compound; space group; functional; result
C4H10N12O8; C2/c; r2SCAN+rVV10; "average QTAIM atomic volume of C 6.4 Å³; average QTAIM atomic volume of H 3.3 Å³; average QTAIM atomic volume of O 16.2 Å³; average QTAIM atomic volume of N 10.9 Å³"
Yb2Co3O8; C2; r2SCAN+U; "average QTAIM atomic volume of Yb 12.7 Å³; average QTAIM atomic volume of Co 7.1 Å³; average QTAIM atomic volume of O 11.7 Å³"
La2AgGa4Al3; P-4m2; r2SCAN; "average QTAIM atomic volume of La 23.4 Å³; average QTAIM atomic volume of Ag 22.0 Å³; average QTAIM atomic volume of Ga 24.8 Å³; average QTAIM atomic volume of Al 12.6 Å³"
Pt7InP2; I4/mmm; r2SCAN; "average QTAIM atomic volume of Pt 17.4 Å³; average QTAIM atomic volume of In 13.0 Å³; average QTAIM atomic volume of P 11.0 Å³"
LiVFeSi; F-43m; r2SCAN; "average QTAIM atomic volume of Li 2.6 Å³; average QTAIM atomic volume of V 10.5 Å³; average QTAIM atomic volume of Fe 14.3 Å³; average QTAIM atomic volume of Si 16.1 Å³"
Ra2PtThO6; Fm-3m; r2SCAN; "average QTAIM atomic volume of Ra 25.7 Å³; average QTAIM atomic volume of Pt 12.4 Å³; average QTAIM atomic volume of Th 16.8 Å³; average QTAIM atomic volume of O 13.2 Å³"
Ba2AuZn; Amm2; r2SCAN; "average QTAIM atomic volume of Ba 33.6 Å³; average QTAIM atomic volume of Au 39.5 Å³; average QTAIM atomic volume of Zn 31.6 Å³"
Pu2F5; C2/c; r2SCAN+U; "average QTAIM atomic volume of Pu 18.6 Å³; average QTAIM atomic volume of F 13.2 Å³"
ScNb3C4; Cmmm; r2SCAN; "average QTAIM atomic volume of Sc 8.6 Å³; average QTAIM atomic volume of Nb 11.0 Å³; average QTAIM atomic volume of C 12.5 Å³"
AgPS2; R-3; r2SCAN; "average QTAIM atomic volume of Ag 20.0 Å³; average QTAIM atomic volume of P 19.6 Å³; average QTAIM atomic volume of S 22.8 Å³"
Ta3W3B4; Amm2; r2SCAN; "average QTAIM atomic volume of Ta 12.1 Å³; average QTAIM atomic volume of W 14.6 Å³; average QTAIM atomic volume of B 9.9 Å³"
Y3NiAg; C2/m; r2SCAN; "average QTAIM atomic volume of Y 20.3 Å³; average QTAIM atomic volume of Ni 28.1 Å³; average QTAIM atomic volume of Ag 34.7 Å³"
Ca4YZn5; P4/mmm; r2SCAN; "average QTAIM atomic volume of Ca 15.4 Å³; average QTAIM atomic volume of Y 17.9 Å³; average QTAIM atomic volume of Zn 32.1 Å³"
NiZnGe; F-43m; r2SCAN; "average QTAIM atomic volume of Ni 13.3 Å³; average QTAIM atomic volume of Zn 12.9 Å³; average QTAIM atomic volume of Ge 17.5 Å³"
Tl2PbNpF8; I-4m2; r2SCAN+U; "average QTAIM atomic volume of Tl 28.2 Å³; average QTAIM atomic volume of Pb 22.2 Å³; average QTAIM atomic volume of Np 15.9 Å³; average QTAIM atomic volume of F 14.8 Å³"
CeEuAgTe3; Cmcm; r2SCAN+rVV10; "average QTAIM atomic volume of Ag 22.4 Å³; average QTAIM atomic volume of Ce 22.2 Å³; average QTAIM atomic volume of Eu 22.6 Å³; average QTAIM atomic volume of Te 40.5 Å³"
AgAlO2; P63/mmc; r2SCAN; "average QTAIM atomic volume of Ag 16.6 Å³; average QTAIM atomic volume of Al 3.2 Å³; average QTAIM atomic volume of O 12.1 Å³"
Zr6BBi2; P-62m; r2SCAN; "average QTAIM atomic volume of Zr 18.5 Å³; average QTAIM atomic volume of B 17.7 Å³; average QTAIM atomic volume of Bi 32.1 Å³"
CaPd2Ga2; I4/mmm; r2SCAN; "average QTAIM atomic volume of Ca 14.1 Å³; average QTAIM atomic volume of Pd 21.4 Å³; average QTAIM atomic volume of Ga 18.3 Å³"
Y4MgNi; F-43m; r2SCAN; "average QTAIM atomic volume of Y 23.3 Å³; average QTAIM atomic volume of Mg 29.1 Å³; average QTAIM atomic volume of Ni 32.9 Å³"
La2ZnVO6; P2_1/c; r2SCAN+U; "average QTAIM atomic volume of La 17.4 Å³; average QTAIM atomic volume of Zn 8.3 Å³; average QTAIM atomic volume of V 6.7 Å³; average QTAIM atomic volume of O 12.0 Å³"
Tl2Ag(CO3)2; C2/m; r2SCAN; "average QTAIM atomic volume of Tl 28.5 Å³; average QTAIM atomic volume of Ag 18.5 Å³; average QTAIM atomic volume of C 3.2 Å³; average QTAIM atomic volume of O 14.8 Å³"
Bi4CoFe3O12; P1; r2SCAN+U; "average QTAIM atomic volume of Bi 19.1 Å³; average QTAIM atomic volume of Co 8.9 Å³; average QTAIM atomic volume of Fe 8.5 Å³; average QTAIM atomic volume of O 13.2 Å³"
Np(IO3)4; P4_2/n; r2SCAN+rVV10; "average QTAIM atomic volume of Np 15.5 Å³; average QTAIM atomic volume of I 16.5 Å³; average QTAIM atomic volume of O 14.3 Å³"
Ir2TiGe; I4/mmm; r2SCAN; "average QTAIM atomic volume of Ir 18.1 Å³; average QTAIM atomic volume of Ti 8.6 Å³; average QTAIM atomic volume of Ge 12.7 Å³"
ScMg8Pt6; R-3; r2SCAN; "average QTAIM atomic volume of Sc 10.9 Å³; average QTAIM atomic volume of Mg 6.4 Å³; average QTAIM atomic volume of Pt 36.2 Å³"
BaMgZnS3; Cmcm; r2SCAN; "average QTAIM atomic volume of Ba 26.0 Å³; average QTAIM atomic volume of Mg 5.9 Å³; average QTAIM atomic volume of Zn 12.0 Å³; average QTAIM atomic volume of S 29.9 Å³"
BaAg2SiTe3Se; Cm; r2SCAN+rVV10; "average QTAIM atomic volume of Ag 24.6 Å³; average QTAIM atomic volume of Ba 28.5 Å³; average QTAIM atomic volume of Si 13.3 Å³; average QTAIM atomic volume of Te 38.6 Å³; average QTAIM atomic volume of Se 33.4 Å³"
Ni9AlAs2; P4/mmm; r2SCAN; "average QTAIM atomic volume of Ni 11.1 Å³; average QTAIM atomic volume of Al 5.1 Å³; average QTAIM atomic volume of As 13.7 Å³"
Hf6MoAl; I4/mmm; r2SCAN; "average QTAIM atomic volume of Hf 19.8 Å³; average QTAIM atomic volume of Mo 23.9 Å³; average QTAIM atomic volume of Al 19.5 Å³"
Bi2FeF11; Ibam; r2SCAN+U; "average QTAIM atomic volume of Bi 14.2 Å³; average QTAIM atomic volume of Fe 7.9 Å³; average QTAIM atomic volume of F 14.9 Å³"
CsC2N7O6; P-1; r2SCAN; "average QTAIM atomic volume of Cs 37.3 Å³; average QTAIM atomic volume of C 6.0 Å³; average QTAIM atomic volume of N 10.7 Å³; average QTAIM atomic volume of O 17.0 Å³"